DFT results

| Formula | Symmetry | System | Theory | Remark | Result |
|---|---|---|---|---|---|
| InGaZnO4 | No. 160 | ε = +2% along [11-20], all other strain components zero | AM05 | doubtful | hole effective mass mh* harmonically averaged over directions 1.000 m0 |
| rhombohedral BaTiO3 | - | - | WC | doubtful | hole effective mass mh* harmonically averaged over directions 1.185 m0 |
| Sr3Ga2O5Cl2 | No. 139 | at the lattice parameters of Ca3Ga2O5Cl2 | DFT (LDA) | - | hole effective mass mh* harmonically averaged over directions 1.454 m0 |
| Sc2InGaN4 | No. 25 | biaxially strained by +1% in the (001) plane | DFT-PBE | - | hole effective mass mh* harmonically averaged over directions 0.625 m0; ΔE vs. the undeformed cell 2.753 meV/atom; direction-averaged in-plane stress σip (positive for tension) 3.972 GPa |
| MgNiO2 | No. 166 | biaxially strained by +1.2% in the (0001) plane | DFT-PBEsol | doubtful | hole effective mass mh* harmonically averaged over directions 3.944 m0 |
| LiBPbO4 | No. 82 | - | DFT-PBEsol | - | hole effective mass mh* harmonically averaged over directions 2.584 m0; arithmetic mean of the Voigt and Reuss shear moduli 33.65 GPa; E_Hill 87.99 GPa; C11 132.6 GPa; C12 49.00 GPa |
| KNaH2Te2 | No. 6 | - | DFT-PBE | - | hole effective mass mh* harmonically averaged over directions 0.644 m0 |
| PbSrHf2O6 | No. 38 | - | DFT (LDA) | doubtful | hole effective mass mh* harmonically averaged over directions 1.413 m0 |
| Sr2ZrTiO6 | No. 123 | - | DFT-PBE | doubtful | hole effective mass mh* harmonically averaged over directions 1.397 m0 |
| Pb2HfZrO6 | No. 160 | biaxially strained by -1.2% in the (11-20) plane | DFT-PBE | doubtful | hole effective mass mh* harmonically averaged over directions 0.833 m0 |
| LiBO2 | No. 14 | - | DFT-PBEsol | doubtful | hole effective mass mh* harmonically averaged over directions 2.143 m0 |
| β-MgCl2 | No. 164 | biaxially strained by +1% in the (0001) plane | PBEsol+D3(BJ) | - | hole effective mass mh* harmonically averaged over directions 0.937 m0; ΔE vs. the undeformed cell 1.102 meV/atom; direction-averaged in-plane stress σip (positive for tension) 0.834 GPa |
| InAl3N4 | No. 156 | - | r2SCAN+D3(BJ)-ATM | - | hole effective mass mh* harmonically averaged over directions 0.762 m0 |
| Al5GaAs4Sb2 | No. 1 | biaxially strained by -1% in the (100) plane | DFT (LDA) | - | hole effective mass mh* harmonically averaged over directions 0.166 m0 |
| Al3As2Sb | No. 156 | - | LDA (VWN) | - | hole effective mass mh* harmonically averaged over directions 0.214 m0 |
| monoclinic HfO2 | - | pressure: 5 GPa | DFT-PBE | doubtful | hole effective mass mh* harmonically averaged over directions 2.646 m0 |
| In3Ga2AlN6 | No. 8 | - | DFT-PBE | - | hole effective mass mh* harmonically averaged over directions 0.296 m0 |
| ScSbSe3 | R3m | - | DFT (LDA) | - | hole effective mass mh* harmonically averaged over directions 0.619 m0; arithmetic mean of the Voigt and Reuss shear moduli 27.23 GPa; E_Hill 67.59 GPa; C11 98.61 GPa; C12 29.48 GPa |
| Cs2PbSnF6 | No. 123 | - | DFT-r2SCAN | - | hole effective mass mh* harmonically averaged over directions 0.308 m0 |
| In2Ag4Cl5Br | No. 156 | biaxially strained by -1% in the (10-10) plane | DFT-PBE | - | hole effective mass mh* harmonically averaged over directions 1.123 m0; ΔE vs. the undeformed cell 0.433 meV/atom; direction-averaged in-plane stress σip (positive for tension) -0.180 GPa |
| GeZn5O6 | No. 156 | - | DFT-PBE | - | hole effective mass mh* harmonically averaged over directions 2.989 m0 |
| Pb3HfZr2S9 | P3m1 | - | DFT-r2SCAN | - | hole effective mass mh* harmonically averaged over directions 0.781 m0 |
| PbTi2SiO6 | P4mm | - | LAK | - | hole effective mass mh* harmonically averaged over directions 0.788 m0 |
| vacancy-ordered double perovskite Cs2SnCl6 | Fm-3m | - | GLLB-SC | doubtful | hole effective mass mh* harmonically averaged over directions 2.757 m0 |